DFT results

| Formula | Symmetry | System | Functional | Remark | Surface energy [J/m2] |
|---|---|---|---|---|---|
| Ba4Ta2O9 | P63/m | (0001) surface | r²SCAN | may be polar | 1.29 |
| ZnGaAlTe4(110) slab | I-4 | - | r²SCAN | may be polar | 0.46 |
| Sr3CaIr2O9(01-12) slab | P-3m1 | - | r²SCAN | perhaps lowered by a distortion | 1.10 |
| C6N16 | P63/m | (10-12) surface | r²SCAN | - | 0.05 |
| Zr3Al3C(311) slab | Fd-3m | - | r²SCAN | - | 1.87 |
| Li2ZnSnSe4 | I-4 | (114) surface | r2SCAN+rVV10 | - | 0.64 |
| InSbTe2(21-34) slab | R-3m | - | r2SCAN+rVV10 | - | 0.40 |
| MgZr(BO3)2 | R-3 | (10-14) surface | r²SCAN | - | 1.04 |
| Ag2BeSnS4(211) slab | I-42m | - | r2SCAN+rVV10 | - | 0.65 |
| HfNbSn | I4/mmm | (001) surface | r2SCAN+rVV10 | - | 1.45 |
| LiTi2O4 spinel(100) slab | - | - | r²SCAN | - | 1.12 |
| MgIrIn2(041) slab | Cmcm | - | r²SCAN | - | 0.91 |
| Sc2Ge2O7(01-2) slab | P-1 | - | r²SCAN | - | 0.74 |
| Cu2Ga2SeS3 | C2 | (110) surface | r²SCAN | - | 0.53 |
| MnRh4(110) slab | I4/m | - | r²SCAN | - | 2.51 |
| Hf3Al2(103) slab | P4_2/mnm | - | r²SCAN | - | 2.04 |
| langasite-type Sr3Al3TaSi2O14(11-21) slab | - | - | r²SCAN | - | 1.29 |
| SrPd2Au4(111) slab | I4/mmm | - | r²SCAN | - | 1.04 |
| Mg2HgSe3(110) slab | Cmc2_1 | - | r²SCAN | - | 0.33 |
| Pb3SiO8(011) slab | Immm | - | r²SCAN | - | 0.58 |
| NiGeO3(11-26) slab | R3c | - | r2SCAN+U | may be polar | 1.55 |
| AgBiW2O8 | C2/m | (010) surface | r²SCAN | - | 0.35 |
| TaCo2Al5 | I4/mmm | (114) surface, no spin | r²SCAN | - | 2.03 |
| AgCd2AlS4 | I-42m | (102) surface | r²SCAN | - | 0.53 |
| MnAl2O4 spinel(210) slab | - | - | r2SCAN+U | may be polar | 2.00 |
| CaBeGe(11-23) slab | P-6m2 | - | r²SCAN | - | 1.18 |
| double perovskite Ba2NiWO6(331) slab | - | - | r²SCAN | may be polar | 1.18 |
| LaPd2Al2(110) slab | P4/nmm | - | r²SCAN | - | 1.38 |
| ordered HgSe0.25S0.75(210) slab | P-43m | - | r2SCAN+rVV10 | - | 0.40 |
| Tl2Cu2ZrTe4(010) slab | C222 | - | r2SCAN+rVV10 | - | 0.29 |
| Mn12Ge5 | R32 | (01-12) surface | r²SCAN | - | 1.34 |
| ZrPtGe | Pnma | (112) surface | r²SCAN | - | 1.75 |